DFT results

With PBEsol, we obtain for Pd4LaCaGe4 [C2/m, #12] (+3% uniaxial strain parallel to [010]) a longest distance from Ge to its first shell of neighbours of 2.559 Å and a mean transverse strain of -0.867 %.